Calculated properties

1. VPt₅Ni₆ (Immm), (001) surface, 16.9 Å thin film: r2SCAN meta-GGA work function φ 5.17 eV
2. La₂Rh₂In₃ (C2/m), (100) surface, 14.1 Å thin film: r2SCAN meta-GGA work function φ 3.29 eV
3. Co2Pt5Ni3 (C2/m), (100) surface, 12.2 Å film: r2SCAN meta-GGA work function φ 4.70 eV
4. NbV₂Ga₂, (001) slab, t_film ≈ 10 Å, surface ∥ parent {110}_tet, Ta replacing the outermost V: HSE06 hybrid DFT (remark: doubtful: the cells may be in different spin or electronic states, so their differences needn't come from the stated change) work function φ 3.59 eV
5. MgPd₂Ag₆ (C2/m), (001) surface, 12.0 Å thin film: r2SCAN meta-GGA (remark: doubtful) work function φ 4.43 eV
6. HfZrRuCo (F-43m), (110) surface, 9.0 Å film: DFT (PBEsol) work function φ 4.18 eV
7. Ba₂Rh (P-3m1), (11-20) surface, 8.8 Å thin film: DFT (PBEsol) work function φ 2.38 eV
8. WV3Se8 (Cm), sheet, 1 layer: r2SCAN+D3(BJ) work function φ 5.69 eV
9. Hf₃Zr₃AuSb₂ (P-62m), (10-10) surface, 20.0 Å thin film: r2SCAN+SOC work function φ 4.01 eV
10. VMo (Pmmn), (010) surface, 13.0 Å thin film: DFT-LDA work function φ 5.15 eV
11. Co₃Ag₂Cu₂ (R3m), (11-20) surface, 5.2 Å thin film: DFT (PBEsol) work function φ 4.42 eV
12. LaNi₄In₆ (I-42m), (001) surface, 14.2 Å thin film: HSE06 hybrid DFT work function φ 4.26 eV
13. Ca₂BiAs (P4/mmm), (110) surface, 7.5 Å thin film: HSE06 hybrid DFT work function φ 3.93 eV
14. YZrSe₃ (P2₁/m), (010) surface, 5.7 Å thin film: v2-sregTM work function φ 4.34 eV
15. MnAuAg (I4mm), (110) surface, 7.1 Å thin film: DFT (PBEsol) work function φ 4.61 eV
16. Hf2TiCrN4 (I-4m2), (100) surface, 8.8 Å film: r2SCAN+rVV10 work function φ 2.63 eV
17. TaRuSi (Pnma), (010) surface, 3.8 Å thin film: r2SCAN+SOC work function φ 4.69 eV
18. AgCu4 (P4/nmm), (100) surface, 10.8 Å film: r2SCAN meta-GGA (remark: doubtful: this method may have relaxed the cell to another structure than the given one) work function φ 4.29 eV
19. Ta2Mo (I4/mmm), (110) surface, 11.3 Å film: rMS-RPBEl work function φ 4.55 eV
20. Cu₂NiAsS₄ (I-42m), (100) surface, 13.0 Å thin film: HSE06 hybrid DFT work function φ 5.39 eV
21. Mg₂YAg, (110) slab, thickness ≈ 7 Å, Hg substituted for the outermost Mg: optPBE-vdW work function φ 3.79 eV
22. Ni₅GeAs₂, (001) slab, thickness: approx. 11 Å, indexing: ordered cell, substitution: Sb for outermost As: r2SCAN meta-GGA work function φ 4.68 eV
23. LaCoNiAs₂ (I-4m2), (100) surface, 4.1 Å thin film: r2SCAN meta-GGA work function φ 4.55 eV
24. ordered PtS₀.₇₅Se₁.₂₅, selenium-site nitrogen (N_Se) (site 4 of 5) in a sheet, 10% N-doped: DFT (PBEsol) (remark: doubtful) work function φ 5.10 eV